DFT results

crystal	symmetry	method	remark	result	measured
CaO6SeV	P-31c, #163	hybrid DFT (HSE06)	-	computed smallest valence-to-conduction band separation at the same k-point 2.83 eV	-
K2Sr(SeO4)2	R-3m	hybrid DFT (HSE06)	-	computed smallest valence-to-conduction band separation at the same k-point 6.05 eV; bandgap calculated with spin–orbit coupling (SOC) 6.05 eV	-
CaGa2Se4	I422	r2SCAN+rVV10	-	computed smallest valence-to-conduction band separation at the same k-point 2.21 eV	-
Cl3LiMn	R-3, #148	hybrid DFT (HSE06)	-	computed smallest valence-to-conduction band separation at the same k-point 5.29 eV	-
CdSiAsP	I212121	hybrid DFT (HSE06)	-	computed smallest valence-to-conduction band separation at the same k-point 1.85 eV; bandgap calculated with spin–orbit coupling (SOC) 1.83 eV	-
NaSbZn	P4/nmm, #129	hybrid DFT (HSE06)	-	computed smallest valence-to-conduction band separation at the same k-point 0.08 eV; bandgap calculated with spin–orbit coupling (SOC) 0.00 eV	-
GaHoO3	Pnma, #62	GW (G0W0@r2SCAN)	4f levels left out	computed smallest valence-to-conduction band separation at the same k-point 6.45 eV; VBM quasiparticle weight Z 0.79; quasiparticle residue at the bottom of the conduction band 0.84	-
HgLa2S4	C2/m, #12	hybrid DFT (HSE06)	-	computed smallest valence-to-conduction band separation at the same k-point 3.08 eV; bandgap calculated with spin–orbit coupling (SOC) 3.08 eV; computed direct band gap with SOC 3.08 eV	-
Hf2N2O	C2, #5	DFT (r2SCAN)	-	computed smallest valence-to-conduction band separation at the same k-point 2.79 eV; bandgap calculated with spin–orbit coupling (SOC) 2.75 eV	-
Cl6CsHoSn	P312, #149	hybrid DFT (HSE06)	4f levels left out	computed smallest valence-to-conduction band separation at the same k-point 4.86 eV; bandgap calculated with spin–orbit coupling (SOC) 4.59 eV; computed direct band gap with SOC 4.61 eV	-
C19H16O	Cc, #9	r2SCAN+rVV10	-	computed smallest valence-to-conduction band separation at the same k-point 2.39 eV	-
O3Rh2(II)	-	GW (G0W0@r2SCAN)	-	computed smallest valence-to-conduction band separation at the same k-point 1.49 eV; VBM quasiparticle weight Z 0.70; quasiparticle residue at the bottom of the conduction band 0.72; bandgap calculated with spin–orbit coupling (SOC) 1.49 eV; computed direct band gap with SOC 1.50 eV	Rh2O3 (III, Pbca): band gap = 1.2 eV; Rh2O3 (corundum, R-3c): optical gap = 1.22 eV (298 K, indirect, reflectance)
Ca2F6RbTl	Fm-3m, #225	hybrid DFT (HSE06)	-	computed smallest valence-to-conduction band separation at the same k-point 6.79 eV; bandgap calculated with spin–orbit coupling (SOC) 6.25 eV; computed direct band gap with SOC 6.25 eV	-
BeCsF6Hg	C2, #5	hybrid DFT (HSE06)	-	computed smallest valence-to-conduction band separation at the same k-point 2.06 eV; bandgap calculated with spin–orbit coupling (SOC) 1.94 eV	-
AgCu2F8Si	P-1, #2	hybrid DFT (HSE06)	-	computed smallest valence-to-conduction band separation at the same k-point 0.69 eV	-
C14H12N4PbS2	Pc, #7	hybrid DFT (HSE06)	-	computed smallest valence-to-conduction band separation at the same k-point 4.12 eV; bandgap calculated with spin–orbit coupling (SOC) 3.97 eV; computed direct band gap with SOC 4.08 eV	-